{"compound": "CdTe₆Zn₅", "space_group": "P3m1", "method": "r2SCAN", "computed Eg [eV]": 1.48}
{"compound": "AlMo₂Nb₂W", "space_group": "Cm", "method": "PBEsol", "average volume per atom [Å³ per atom]": 16.0}
{"compound": "GaLiO₄Zn₂", "space_group": "I4̄2m", "method": "PBEsol+SOC", "CBM effective mass [m_0]": 0.27}
{"compound": "Mo₂NbTa₄", "space_group": "Cmmm", "method": "PBEsol", "average volume per atom [Å³ per atom]": 17.4}
{"compound": "AgCd2GaSe4", "space_group": "I-42m", "method": "LDA", "average volume per atom [Å³ per atom]": 25.6}
{"compound": "Cd₂HgTe₄Zn", "space_group": "Pm", "method": "sX-LDA", "remark": "doubtful: it includes the strain energy of another functional's geometry", "CdHgTe₂–CdZnTe₂ mixing energy (Pmc21 endmembers as reference) [meV per atom]": 4.269}
{"compound": "Hf₃N₄Sc₂", "space_group": "P3̄m1", "method": "r2SCAN", "bulk resistivity at room temperature [micro-ohm cm]": 55.0}
{"compound": "C₄Mo₂SiTa", "space_group": "P3m1", "method": "r2SCAN", "basal-plane resistivity due to electron-phonon scattering at 300 K [micro-ohm cm]": 34.45, "phonon-limited resistivity along the c axis at 300 K [micro-ohm cm]": 310.6, "electron-phonon interaction constant lambda": 0.568, "electronic mean free path ℓ at 300 K [nm]": 5.318}
{"compound": "Na3H2At", "space_group": "I4/mmm", "system": "-2% biaxial strain in the (001) plane", "method": "HSE06", "computed Eg [eV]": 4.34}
{"compound": "TiGe", "space_group": "P4/mmm", "method": "rev-vdW-DF2", "average volume per atom [Å³ per atom]": 16.0}
{"compound": "Mo2W7", "space_group": "P-3m1", "method": "PBEsol", "B0 [GPa]": 314}
{"compound": "NiSi", "space_group": "Fm-3m", "method": "PBEsol+DMFT", "maximum long-time d-shell magnetic moment in the paramagnetic phase [Bohr magnetons]": 0.024, "largest equal-time local magnetic moment of any d shell [Bohr magnetons]": 0.968, "quasiparticle mass enhancement": 1.109}
{"compound": "AsCu₃SSe₃", "space_group": "R3m", "system": "pressure: 2 GPa", "method": "r2SCAN", "average volume per atom [Å³ per atom]": 20.1}
{"compound": "FInMoO₄", "space_group": "C2/m", "method": "r2SCAN", "unit cell dimension a [angstrom]": 9.127, "b-axis length [angstrom]": 7.111, "density ρ [g/cm^3]": 4.089, "average nearest-neighbor distance ⟨dNN⟩ [angstrom]": 1.858, "conventional-cell β [degrees]": 118.0, "minimum first-shell distance around F [angstrom]": 2.102}
{"compound": "Au₂CaGaMg", "space_group": "I4̄m2", "method": "PBEsol", "remark": "without LO-TO splitting", "highest phonon wavenumber at q = 0 (without LO–TO splitting) [1/cm]": 263}
{"compound": "CaPd3B", "space_group": "P4mm", "system": "+4.5% shear strain between [001] and [110]", "method": "PET-OMat-S (machine-learned potential)", "elastic strain energy [meV per atom]": 0.350, "shear stress τ [GPa]": 0.166}